HSE06 on r2SCAN geometries gives an In atom (with a share of the trapped electrons; neighbours O at 2.14, 2.22, 2.24 and 2.46 Å; nearest metal Zn at 2.69 Å; 2.37 Å from the defect) at an O vacancy (charge 0; the missing O was bonded to 1 In and 3 Zn; nearest metals Zn at 1.7 Å, In at 2.4 Å, Zn at 2.4 Å, Zn at 2.7 Å and Zn at 3.0 Å) in amorphous In-Zn oxide (In:Zn = 1:2) (remark: such values missed their lab check, which had only other elements; a learned potential made the glass) a nuclear quadrupole interaction constant C_Q(¹¹⁵In) of -347 MHz and an EFG tensor asymmetry of 0.29.
HSE06 on r2SCAN geometries predicts that an In atom (neighbours O at 2.10, 2.19, 2.20, 2.26 and 2.30 Å; H at 1.80 Å; nearest metal Ga at 3.03 Å; 1.8 Å from the defect) at an O vacancy with one H 2.3 Å away (charge -1; as H on metal; the missing O was bonded to 1 In and 3 Ga; the metals nearest to the vacant site are Ga at 1.6 Å, Ga at 1.7 Å, Ga at 2.3 Å, In at 2.7 Å and Ga at 3.3 Å) in amorphous In-Ga oxide (In:Ga = 1:2) (remark: such values missed their lab check, which had only other elements; a learned potential made the glass; metals trap two of the electrons, and in HSE06 such forms are almost never as stable as charge +1) has a nuclear quadrupole interaction constant C_Q(¹¹⁵In) of -259 MHz and an EFG tensor asymmetry of 0.77.
HSE06 on r2SCAN geometries gives an In atom (bonded to 6 O; 2.62 Å from the defect) at interstitial H (charge +1; as a hydroxyl; nearest metals In at 2.6 Å, In at 2.6 Å, In at 2.6 Å, In at 2.8 Å and Zn at 2.8 Å) in a-InZnO (In:Zn = 5:1) (remark: such values missed their lab check, which had only other elements; a learned potential made the glass; includes a lasting rearrangement of the glass) a nuclear quadrupole interaction constant C_Q(¹¹⁵In) of -193 MHz.
r²SCAN gives an In atom (bonded to 6 O; 3.91 Å from the defect) at an O vacancy holding one H (charge -1; as H on metal; the missing O was bonded to 3 In; nearest metals In at 1.7 Å, In at 1.9 Å, In at 2.2 Å, In at 3.3 Å and In at 3.7 Å) in In₂O₃ in the amorphous phase (remark: such values missed their lab check, which had only other elements; a learned potential made the glass; the structure isn't a minimum in HSE06; it may ionize in a larger cell; metals trap two of the electrons, and in HSE06 such forms are almost never as stable as charge +1) a nuclear quadrupole interaction constant C_Q(¹¹⁵In) of 262 MHz and an EFG tensor asymmetry of 0.45.
HSE06 on r2SCAN geometries gives an In atom (bonded to 6 O; 3.23 Å from the defect) at an O vacancy holding one H (charge +1; as H on metal; the missing O was bonded to 2 In and 1 Ga; nearest metals Ga at 1.9 Å, In at 2.1 Å, In at 2.4 Å, Ga at 3.0 Å and In at 3.1 Å) in a-InGaO (In:Ga = 2:1) (remark: such values missed their lab check, which had only other elements; a learned potential made the glass) a nuclear quadrupole interaction constant C_Q(¹¹⁵In) of 299 MHz.
LAK on r2SCAN geometries gives an In atom (bonded to 5 O; to 6 O without the defect; 2.31 Å from the defect) at an O vacancy (charge +2; the missing O was bonded to 2 In and 2 Zn; nearest metals Zn at 2.3 Å, In at 2.3 Å, In at 2.4 Å, Zn at 2.9 Å and Zn at 3.2 Å) in amorphous In-Ga-Zn oxide (In:Ga:Zn = 1:1:2) (remark: such values missed their lab check, which had only other elements; a learned potential made the glass; includes a lasting rearrangement of the glass) a nuclear quadrupole interaction constant C_Q(¹¹⁵In) of -294 MHz.
r²SCAN gives an In atom (with a share of the trapped electrons; neighbours O at 2.00, 2.17, 2.30 and 2.65 Å; nearest metal In at 2.88 Å; 4.3 Å from the defect) at interstitial H (charge -1; as a hydroxyl; nearest metals In at 2.7 Å, In at 2.8 Å, In at 2.8 Å, In at 3.0 Å and In at 3.0 Å) in amorphous oxide with a metal composition of In:Ga:Zn = 10:1:1 (remark: such values missed their lab check, which had only other elements; a learned potential made the glass; metals trap two of the electrons, and in HSE06 such forms are almost never as stable as charge +1; includes a lasting rearrangement of the glass; the sign means little, as η is near 1) a nuclear quadrupole interaction constant C_Q(¹¹⁵In) of -331 MHz and an EFG tensor asymmetry of 0.91.
r2SCAN with semicore states predicts that an In atom (bonded to 6 O at 2.04 to 2.44 Å) in a-InGaO (In:Ga = 1:5) (defect-free, quenched sample 7) (remark: such values missed their lab check, which had only other elements; a learned potential made the glass) has a nuclear quadrupole interaction constant C_Q(¹¹⁵In) of -300 MHz.
r2SCAN with semicore states predicts that an In atom (bonded to 6 O at 2.11 to 2.36 Å) in amorphous oxide with a metal composition of In:Ga:Zn = 3:1:1 (defect-free, quenched sample 5) (remark: such values missed their lab check, which had only other elements; a learned potential made the glass; the sign means little, as η is near 1) has a nuclear quadrupole interaction constant C_Q(¹¹⁵In) of 171 MHz.
r²SCAN gives an In atom (bonded to 5 O; 2.86 Å from the defect) at an O vacancy (charge +2; the missing O was bonded to 3 In and 1 Zn; nearest metals Zn at 2.4 Å, In at 2.4 Å, In at 2.5 Å, In at 2.7 Å and In at 2.9 Å) in amorphous oxide with a metal composition of In:Ga:Zn = 1:3:6 (remark: such values missed their lab check, which had only other elements; a learned potential made the glass; includes a lasting rearrangement of the glass) a nuclear quadrupole interaction constant C_Q(¹¹⁵In) of 91 MHz and an EFG tensor asymmetry of 0.28.
r2SCAN with semicore states predicts that an In atom (bonded to 5 O at 2.02 to 2.29 Å) in amorphous In-Zn oxide (In:Zn = 1:1) (defect-free, quenched sample 5) (remark: such values missed their lab check, which had only other elements; a learned potential made the glass) has a nuclear quadrupole interaction constant C_Q(¹¹⁵In) of -322 MHz.
r²SCAN predicts that an In atom (bonded to 5 O; 3.74 Å from the defect) at an O vacancy (charge 0; the missing O was bonded to 3 In and 1 Zn; nearest metals In at 1.6 Å, Zn at 1.8 Å, In at 2.0 Å, In at 2.9 Å and In at 3.7 Å) in a-InZnO (In:Zn = 2:1) (remark: such values missed their lab check, which had only other elements; a learned potential made the glass; includes a lasting rearrangement of the glass; the sign means little, as η is near 1) has a nuclear quadrupole interaction constant C_Q(¹¹⁵In) of -202 MHz and an EFG tensor asymmetry of 0.90.
LAK on r2SCAN geometries predicts that an In atom (bonded to 5 O at 2.07 to 2.21 Å) in a-InGaO (In:Ga = 1:1) (defect-free, quenched sample 5) (remark: such values missed their lab check, which had only other elements; a learned potential made the glass) has a nuclear quadrupole interaction constant C_Q(¹¹⁵In) of 292 MHz.
HSE06 on r2SCAN geometries predicts that an In atom (bonded to 5 O; 2.81 Å from the defect) at an O vacancy with one H 3.2 Å away (charge -1; as H on metal; the missing O was bonded to 3 In and 1 Ga; the metals nearest to the vacant site are Zn at 1.4 Å, In at 1.8 Å, In at 2.3 Å, Ga at 3.0 Å and Ga at 3.5 Å) in low-density a-InGaZnO₄ model with ρ = 5.53 g·cm⁻³ (remark: such values missed their lab check, which had only other elements; a learned potential made the glass; metals trap two of the electrons, and in HSE06 such forms are almost never as stable as charge +1; includes a lasting rearrangement of the glass; the sign means little, as η is near 1) has a nuclear quadrupole interaction constant C_Q(¹¹⁵In) of -205 MHz.
HSE06 on r2SCAN geometries predicts that an In atom (with a share of the trapped electrons; neighbours O at 2.07, 2.13, 2.15 and 2.45 Å; nearest metal In at 2.91 Å; 2.76 Å from the defect) at interstitial H (charge -1; as a hydroxyl; nearest metals Ga at 2.7 Å, Ga at 2.7 Å, In at 2.8 Å, In at 2.8 Å and Ga at 3.2 Å) in a-InGaO (In:Ga = 3:1) (remark: such values missed their lab check, which had only other elements; a learned potential made the glass; metals trap two of the electrons, and in HSE06 such forms are almost never as stable as charge +1; includes a lasting rearrangement of the glass) has a nuclear quadrupole interaction constant C_Q(¹¹⁵In) of 239 MHz and an EFG tensor asymmetry of 0.75.
r²SCAN predicts that an In atom (bonded to 5 O; 3.21 Å from the defect) at interstitial H (charge -1; as H on metal; nearest metals Zn at 1.6 Å, Zn at 1.6 Å, Zn at 2.6 Å, Zn at 2.7 Å and Zn at 2.9 Å) in a-InZnO (In:Zn = 1:5) (remark: such values missed their lab check, which had only other elements; a learned potential made the glass; the structure isn't a minimum in HSE06; usually not the lowest form at this charge; includes a lasting rearrangement of the glass) has a nuclear quadrupole interaction constant C_Q(¹¹⁵In) of -207 MHz and an EFG tensor asymmetry of 0.47.
LAK on r2SCAN geometries gives an In atom (bonded to 6 O; 2.65 Å from the defect) at interstitial H (charge -1; as a hydroxyl; nearest metals Zn at 2.4 Å, In at 2.7 Å, In at 3.1 Å, Ga at 3.1 Å and Ga at 3.2 Å) in amorphous oxide with a metal composition of In:Ga:Zn = 4:1:1 (remark: such values missed their lab check, which had only other elements; a learned potential made the glass; it may ionize in a larger cell; metals trap two of the electrons, and in HSE06 such forms are almost never as stable as charge +1; includes a lasting rearrangement of the glass) a nuclear quadrupole interaction constant C_Q(¹¹⁵In) of 140 MHz.
r²SCAN gives an In atom (bonded to 6 O; 3.85 Å from the defect) at an O vacancy with one H 3.6 Å away (charge -1; as H on metal; the missing O was bonded to 3 In and 1 Ga; the metals nearest to the vacant site are Zn at 1.5 Å, Ga at 1.6 Å, In at 2.5 Å, Zn at 2.8 Å and Zn at 3.5 Å) in amorphous oxide with a metal composition of In:Ga:Zn = 3:1:2 (remark: such values missed their lab check, which had only other elements; a learned potential made the glass; it may ionize in a larger cell; metals trap two of the electrons, and in HSE06 such forms are almost never as stable as charge +1) a nuclear quadrupole interaction constant C_Q(¹¹⁵In) of -249 MHz and an EFG tensor asymmetry of 0.51.
LAK on r2SCAN geometries predicts that an In atom (bonded to 6 O; 2.79 Å from the defect) at two interstitial H from a split H2 (charge 0; as one H on metal and a hydroxyl; the metals nearest to either H are Zn at 1.7 Å, Zn at 1.8 Å, Zn at 2.2 Å, In at 2.6 Å and In at 2.8 Å) in amorphous In-Ga-Zn oxide (In:Ga:Zn = 2:1:3) (remark: such values missed their lab check, which had only other elements; a learned potential made the glass) has a nuclear quadrupole interaction constant C_Q(¹¹⁵In) of -360 MHz.
LAK on r2SCAN geometries predicts that an In atom (bonded to 5 O at 2.03 to 2.53 Å) in amorphous oxide with a metal composition of In:Ga:Zn = 2:1:2 (defect-free, quenched sample 7) (remark: such values missed their lab check, which had only other elements; a learned potential made the glass) has a nuclear quadrupole interaction constant C_Q(¹¹⁵In) of -196 MHz.
r²SCAN gives an In atom (bonded to 6 O; 3.14 Å from the defect) at interstitial H (charge +1; as a hydroxyl; nearest metals Ga at 2.5 Å, In at 2.6 Å, In at 2.6 Å, In at 2.9 Å and In at 3.1 Å) in amorphous In-Ga-Zn oxide (In:Ga:Zn = 5:1:3) (remark: such values missed their lab check, which had only other elements; a learned potential made the glass) a nuclear quadrupole interaction constant C_Q(¹¹⁵In) of -253 MHz and an EFG tensor asymmetry of 0.32.
LAK on r2SCAN geometries predicts that an In atom (bonded to 6 O; 2.94 Å from the defect) at interstitial H (charge -1; as a hydroxyl; nearest metals In at 2.7 Å, In at 2.9 Å, Ga at 3.1 Å, Ga at 3.2 Å and In at 3.2 Å) in amorphous oxide with a metal composition of In:Ga:Zn = 1:2:1 (remark: such values missed their lab check, which had only other elements; a learned potential made the glass; metals trap two of the electrons, and in HSE06 such forms are almost never as stable as charge +1; includes a lasting rearrangement of the glass) has a nuclear quadrupole interaction constant C_Q(¹¹⁵In) of -164 MHz.